{"compound": "NaAuNb4Br4F24(001) slab", "space_group": "P-1, No. 2", "method": "r2SCAN+rVV10", "ionization energy [eV]": 8.76}
{"compound": "BaPF", "space_group": "P222_1, No. 17", "method": "r²SCAN", "formation energy [eV/atom]": -2.56}
{"compound": "FeRhO3", "space_group": "P6_3/mmc, No. 194", "method": "PBE0", "volume [Å³/atom]": 10.6}
{"compound": "MgTa2N4", "space_group": "P212121", "method": "r²SCAN", "net magnetic moment [μB/atom]": 0.00}
{"compound": "AgScMoO5", "space_group": "C2/c, No. 15", "method": "r²SCAN", "formation energy [eV/atom]": -2.24}
{"compound": "Cs2SiSb2", "space_group": "Ibam, No. 72", "method": "HSE06", "calculated least direct gap [eV]": 1.60}
{"compound": "MoNiIrSi2", "space_group": "P2_1/m, No. 11", "method": "r²SCAN", "volume [Å³/atom]": 13.4}
{"compound": "ZrPdB", "space_group": "Cmcm", "method": "r²SCAN", "formation energy [eV/atom]": -0.91}
{"compound": "ScTaS4", "space_group": "P2_1/c, No. 14", "system": "no spin", "method": "r2SCAN+rVV10", "formation energy [eV/atom]": -1.47}
{"compound": "Fe6Ta4O19", "space_group": "P-31m, No. 162", "method": "HSE06", "largest atomic moment [μB]": 3.85, "magnetisation [T]": 0.00, "lead of parallel spins over the best other order [meV per magnetic atom]": -208}
{"compound": "cadmium chromium sulfide thiospinel", "method": "r²SCAN", "shear modulus [GPa]": 34, "Young's modulus [GPa]": 92}
{"compound": "CdMn2UO6", "space_group": "P1, No. 1", "method": "r2SCAN+U+rVV10", "volume [Å³/atom]": 13.4}
{"compound": "MnFeAs", "space_group": "Cmc2_1, No. 36", "method": "r²SCAN", "remark": "not an altermagnet, but too close in energy to one to be ranked", "spin polarisation of a current along its best direction [%]": 0.00, "largest altermagnetic splitting [eV]": 0.00, "mean altermagnetic splitting [eV]": 0.000}
{"compound": "Ra2CaMoO6", "space_group": "Fm-3m, No. 225", "method": "r²SCAN", "bulk modulus [GPa]": 119}
{"compound": "AgC2Sb", "space_group": "P2_1/m, No. 11", "method": "r2SCAN+rVV10", "density [g/cm³]": 4.60, "energy above competing phases [meV/atom]": 988, "cohesive energy [eV/atom]": 4.36}
{"compound": "Ba3Mn4Zn4As4Te5", "space_group": "P4_2/mmc, No. 131", "method": "r2SCAN+rVV10", "density [g/cm³]": 5.76, "energy above competing phases [meV/atom]": 29, "cohesive energy [eV/atom]": 3.50}
{"compound": "Al2Ge2O7", "space_group": "P2/m, No. 10", "method": "HSE06", "calculated band gap [eV]": 4.64}
{"compound": "CuIrO2", "space_group": "P-6m2, No. 187", "method": "r²SCAN", "calculated band gap [eV]": 0.00}
{"compound": "PtSc2S4", "space_group": "C2/c, No. 15", "method": "r2SCAN+rVV10", "volume [Å³/atom]": 20.0}
{"compound": "AgRuO(PO4)", "space_group": "C2/c, No. 15", "method": "r2SCAN+rVV10", "formation energy [eV/atom]": -1.54}
{"compound": "Rb2CuVO4", "space_group": "C2/c, No. 15", "method": "r²SCAN", "formation energy [eV/atom]": -2.01}
{"compound": "SrCuScF6", "space_group": "P2_1, No. 4", "method": "r²SCAN", "volume [Å³/atom]": 13.7}
{"compound": "Ba2LaPaO6", "space_group": "Fm-3m, No. 225", "method": "the RPA on the volume (on r2SCAN's orbitals)", "volume by the RPA [Å³ per atom]": 18.53}
{"compound": "Hf5Fe2Cu", "space_group": "P6_3/mmc, No. 194", "method": "r²SCAN", "density [g/cm³]": 12.07, "energy above competing phases [meV/atom]": 309, "cohesive energy [eV/atom]": 5.47, "states at Fermi level [per eV per atom]": 0.87}